Calculated properties

Within GGA-PBE, PdSb2 (Pa-3) (on the lattice of AuSb2) is found to have a density of states within about 0.4 eV of the Fermi level of 0.459 states/eV per atom.

diamond-cubic Ge (Fd-3m) was studied in PBE+D3, where its density of states within about 0.4 eV of the Fermi level equals 0.042 states/eV per atom, its shear modulus (Hill average) equals 44.66 GPa, its Young's modulus (Hill average) equals 106.5 GPa, its elastic constant C11 equals 102.7 GPa, its elastic constant C12 equals 35.34 GPa and its elastic constant C44 equals 53.96 GPa. In experiments on it, the shear modulus is 54.8 GPa, the Young's modulus is 128 GPa, the C11 is 129.2 GPa (single crystal, 293 K, ultrasonic), the C12 is 48.3 GPa (diamond, 300 K) and the C44 is 67 GPa (single crystal, 293 K, ultrasonic).

Within GGA-PBE, Lu3TiH8 (Pm-3m, no. 221) is found to have a density of states within about 0.4 eV of the Fermi level of 0.226 states/eV per atom, a shear modulus (Hill average) of 63.99 GPa, a Young's modulus (Hill average) of 158.3 GPa, a highest zone-centre vibration of the computed cell of 1218 cm⁻¹, a Poisson's ratio (Hill average) of 0.237 and a longitudinal speed of sound in a polycrystal of 4.711 km/s.

TiAl (P-3m1) (2 + 2 superlattice) was studied in DFT-LDA, where its density of states within about 0.4 eV of the Fermi level equals 0.784 states/eV per atom.

Within r²SCAN+D3(BJ), purple plague (gold dialuminide) is found to have a density of states within about 0.4 eV of the Fermi level of 0.289 states/eV per atom.

Within DFT-LDA, B2 MgAu (Pm-3m) is found to have a density of states within about 0.4 eV of the Fermi level of 0.264 states/eV per atom.

Within GGA-PBEsol, alpha-elemental chromium is found to have a density of states within about 0.4 eV of the Fermi level of 0.741 states/eV per atom, a shear modulus (Hill average) of 133.2 GPa, a Young's modulus (Hill average) of 345.6 GPa, an elastic constant C11 of 538.3 GPa, an elastic constant C12 of 156.4 GPa and an elastic constant C44 of 104.3 GPa. In the lab, it shows a shear modulus of 115.3 GPa (bcc), a Young's modulus of 290 GPa (wire), a C11 of 339.8 GPa (bcc, 298 K), a C12 of 67.8 GPa (bcc, single crystal, 298 K, adiabatic) and a C44 of 100 GPa (bcc, single crystal, 300 K, adiabatic).

cubic titanium(II) hydride was studied in DFT-LDA, where its density of states within about 0.4 eV of the Fermi level equals 0.463 states/eV per atom.

ZrTi3C4 (Pm-3m, no. 221) was studied in GGA-PBE, where its density of states within about 0.4 eV of the Fermi level equals 0.166 states/eV per atom and its energy of mixing from ZrC and TiC in the Fm-3m structure equals 77.33 meV/atom.

Within GGA-PBE, AlB2-type zirconium boride (P6/mmm, no. 191) is found to have a density of states within about 0.4 eV of the Fermi level of 0.095 states/eV per atom.

Within DFT-LDA, Co2ZrSi2 (Fmmm, no. 69) is found to have a density of states within about 0.4 eV of the Fermi level of 0.546 states/eV per atom.

Within GGA-PBEsol, gold (Au) (Fm-3m, no. 225) is found to have a density of states within about 0.4 eV of the Fermi level of 0.303 states/eV per atom, a shear modulus (Hill average) of 25.04 GPa, a Young's modulus (Hill average) of 71.72 GPa, an elastic constant C11 of 195.4 GPa, an elastic constant C12 of 167.1 GPa and an elastic constant C44 of 36.69 GPa. Experiment gives it a shear modulus of 27.5 GPa, a Young's modulus of 77 GPa (298 K, commercial purity), a C11 of 186 GPa (fcc, single crystal, 298 K), a C12 of 157 GPa (fcc) and a C44 of 42 GPa (fcc, 298 K).

CuPt (P4/mmm, no. 123) was studied in GGA-PBE (remark: doubtful), where its density of states within about 0.4 eV of the Fermi level equals 0.863 states/eV per atom.

Within GGA-PBE, TiSiRu2 (P4/mmm, no. 123) is found to have a density of states within about 0.4 eV of the Fermi level of 0.117 states/eV per atom and an energy of mixing from TiRu and SiRu in the Pm-3m structure of -117.6 meV/atom.

rock-salt yttrium monoantimonide (Fm-3m, no. 225) was studied in GGA-PBEsol, where its density of states within about 0.4 eV of the Fermi level equals 0.167 states/eV per atom, its shear modulus (Hill average) equals 37.13 GPa, its Young's modulus (Hill average) equals 93.62 GPa, its elastic constant C11 equals 160.9 GPa, its elastic constant C12 equals 17.44 GPa and its elastic constant C44 equals 23.11 GPa.

Within GGA-PBEsol, B1 scandium(III) nitride is found to have a density of states within about 0.4 eV of the Fermi level of 0.041 states/eV per atom.

SrLa (P4/mmm) was studied in DFT-LDA, where its density of states within about 0.4 eV of the Fermi level equals 1.655 states/eV per atom.

body-centered cubic elemental tantalum was studied in optB88-vdW, where its density of states within about 0.4 eV of the Fermi level equals 1.287 states/eV per atom.

Within r²SCAN, LiAg (P4/mmm, no. 123) (m/n superlattice, m = 3, n = 3) (remark: doubtful) is found to have a density of states within about 0.4 eV of the Fermi level of 0.287 states/eV per atom.

Mg3In (P6_3/mmc, no. 194) was studied in WC, where its density of states within about 0.4 eV of the Fermi level equals 0.413 states/eV per atom.

Within GGA-PBEsol, AgRh3 (Pm-3m, no. 221) (remark: doubtful) is found to have a density of states within about 0.4 eV of the Fermi level of 1.593 states/eV per atom, a spin polarisation near the Fermi level of -6.07 % and a largest spin moment on one atom of 0.131 μB.

Within GGA-PBE, HfTiC2 (P4/mmm, no. 123) is found to have a density of states within about 0.4 eV of the Fermi level of 0.162 states/eV per atom and an energy of mixing from TiC and HfC in the Fm-3m structure of 68.15 meV/atom.

Within GGA-PBEsol, YSc3B8 (P6/mmm, no. 191) is found to have a density of states within about 0.4 eV of the Fermi level of 0.307 states/eV per atom, a shear modulus (Hill average) of 187.4 GPa, a Young's modulus (Hill average) of 424.0 GPa, an elastic constant C11 of 472.1 GPa, an elastic constant C12 of 49.82 GPa and an elastic constant C13 of 78.96 GPa.

Within DFT-LDA, MoSTe (F-43m, no. 216) is found to have a density of states within about 0.4 eV of the Fermi level of 0.638 states/eV per atom.